a-In–Ga–Zn–O with cation ratio In:Ga:Zn = 3:1:2, O atom (bonded to 4 In; 3.20 Å from the defect) at an O vacancy holding one H (charge +1; as H on metal; the missing O was bonded to 3 In and 1 Zn; nearest metals Zn at 1.7 Å, In at 2.2 Å, In at 2.5 Å, In at 2.6 Å and In at 3.4 Å) by HSE06 on r2SCAN geometries (remark: such values missed their lab check; a learned potential made the glass; includes a lasting rearrangement of the glass) => C_Q (e²qQ/h) of ¹⁷O 1.97 MHz
cubic ZrAl3 by TASK (remark: not checked against measurements) => SF, summed over both spins 30.1 Å⁻², average Fermi velocity 9.84 ×10⁵ m/s, DOS at EF 0.374 states/(eV atom)
amorphous InGaZnO4 generated with a cooling rate of 3 K/ps, In atom (bonded to 5 O and 1 H; to 6 O without the defect; 2.04 Å from the defect) at an O vacancy holding two H (charge +2; as one H on metal and a hydroxyl; the missing O was bonded to 2 In and 1 Ga; nearest metals Ga at 1.9 Å, In at 2.0 Å, In at 2.3 Å, Ga at 3.3 Å and Zn at 3.6 Å) by LAK on r2SCAN geometries (remark: such values missed their lab check, which had only other elements; a learned potential made the glass; the sign means little, as η is near 1) => nuclear quadrupole interaction constant C_Q(¹¹⁵In) 155 MHz
sinoite (Si2N2O), complex of a nitrogen-on-oxygen antisite and a nitrogen-on-oxygen antisite (NO–NO), charge +2, C1 but nearly Cs symmetry, local vibrational mode: the 2nd highest of 2, in a phonon gap by HSE06 at r2SCAN's lattice (remark: its lab check passed, but had no case like this) => harmonic wavenumber ν̃ 855 cm⁻¹
Σ39 (111) twist grain boundary in fcc Rh by PBEsol + Landauer transport (remark: the same calculation in r2SCAN missed its lab check) => areal resistance 0.297 fΩ m², mean electron reflection probability 39.5 %, Landauer conductance per unit area 1.329 ×10¹⁵ S/m²
dissociation of gaseous ReOF3⁺ into ReF3 and O⁺ by ωB97M-V//ωB97X-D3(BJ) (remark: not checked against measurements) => dissociation energy at 0 K 10.02 eV
α-cristobalite SiO2(101) with 4.9 single silanols per nm², band of the O-H stretch of OH bonded to Si (2 modes per cell) at the reacting site before the step Mo(CO)6 → Mo(CO)5* + CO, 1.6 nm² cell by rev-vdW-DF2 => mean internuclear distance r of the bonds taking part in the stretch 0.976 angstrom
GaAs (gallium arsenide), carbon-on-arsenic substitution (CAs) by DD-RSH-CAM (remark: this method missed its lab check) => q_max (stable charge states) 0.00 e, minimum stable charge state -1 e
gas-phase reaction PH2F → PH + HF by PBE0-D3(BJ) (remark: not checked against measurements) => reaction enthalpy ΔHr at T = 298 K 212.9 kJ mol⁻¹, molar reaction entropy Δ_rS_m at 298 K and 1 bar 126 J/(mol K)
one Ti atom on a free-standing 1H-MoS2 monolayer with an S tetravacancy, two adjacent sites vacant in both the top and bottom faces, adsorption site, 77-atom periodic sheet by r2SCAN+rVV10 => absolute HOMO level on the vacuum scale, atom side -5.59 eV, LUMO energy relative to the vacuum level on the atom's side -4.75 eV
Cp adsorbed on Si-terminated Mo3Si(110) by RPBE//rev-vdW-DF2 (remark: the same calculation in rev-vdW-DF2 missed its lab check) => energy of formation from CH4(g) and H2(g) 6.61 eV
Cl-passivated Si(001)-(2×1) with −1.5% biaxial in-plane strain, reaction GeH4(g) + Cl* → H* + GeH3Cl(g) (exchange with a surface group; the two bonds swap partners) at a surface Si atom, surface cell area 2.29 nm² by ωB97M-V//r2SCAN+rVV10 with a CCSD(T) cluster correction (remark: not checked against measurements; includes a rearrangement after desorption) => energy required to desorb the gaseous product 0.02 eV
a-In–Ga–Zn–O with cation ratio In:Ga:Zn = 5:1:3, O atom (neighbours Zn at 2.00 Å (which has 4 O), In at 2.17 Å (6 O), In at 2.17 Å (5 O), In at 2.20 Å (5 O); 2.75 Å from the defect) at an O vacancy (charge +2; the missing O was bonded to 3 In and 1 Zn; nearest metals In at 2.3 Å, In at 2.3 Å, Zn at 2.6 Å, In at 2.6 Å and In at 3.7 Å) by LAK with a full core hole on r2SCAN geometries (remark: such values missed their lab check; a learned potential made the glass) => oxygen K-edge absorption threshold shift ΔE relative to the same atom in the absence of the defect -0.54 eV, O K-edge absorption centroid shift relative to the same atom without the defect -0.02 eV
reaction Mo(C6H6)(CO)3* + O* → Mo(CO)3* + cyclo[CH(O)CHCHCHCHCH]* on Mo(110) by harmonic transition-state theory on RPBE//rev-vdW-DF2 (remark: only an estimate, as no saddle converged) => common logarithm of the rate constant of the forward reaction in s⁻¹ per site, at 200 °C and unit coverages -24.7, common logarithm of the rate constant of the forward reaction in s⁻¹ per site, at 300 °C and unit coverages -18.1, common logarithm of the rate constant of the forward reaction in s⁻¹ per site, at 400 °C and unit coverages -13.4, base-10 logarithm of the per-site reverse rate constant in s⁻¹ at 300 °C and unit coverages -5.9
Al-V compound Al3V (I4/mmm), tetragonal D0_22, V excess of 0.2 at.% by r2SCAN + transition-state theory with r2SCAN vibrations (remark: this method missed its lab check on diffusion in compounds; uses lower magnetic states in which it wasn't relaxed; a lower path may exist) => Arrhenius activation energy of the basal-plane mass-transport diffusion coefficient of V (not the tracer coefficient) at 300 °C 2.51 eV, common logarithm of the basal-plane net-transport diffusivity (not the tracer value) of vanadium in cm²/s at 100 °C -37.9, common logarithm of the basal-plane net-transport diffusivity (not the tracer value) of vanadium in cm²/s at 300 °C -26.1, common logarithm of the basal-plane net-transport diffusivity (not the tracer value) of vanadium in cm²/s at 400 °C -22.8, frequency factor D0 for net vanadium transport perpendicular to the c axis (not tracer diffusion) 0.0001 cm²/s, activation volume for V diffusion perpendicular to the c axis, net transport rather than tracer 0.90 atomic volumes
bare Ru(0001), reaction RuCpEt(CO)2 → Ru(C5H5)Et(CO)* + CO* (RuCpEt(CO)2 = dicarbonyl(cyclopentadienyl)(ethyl)ruthenium) at a full inhibitor layer of acetylacetone (enol) (bound by Hacac → C5H7O2* + ½ H2; 2.5 per nm²), 1.57 nm² cell, gas at 10 Pa by transition-state theory on rev-vdW-DF2//r2SCAN+rVV10 (remark: not checked against measurements; from a constrained structure, not a true saddle; the inhibitors move aside, over an unknown barrier; with estimated vibrations) => log10[k(250 °C)/s⁻¹] for the adsorbed precursor state reacting -4.2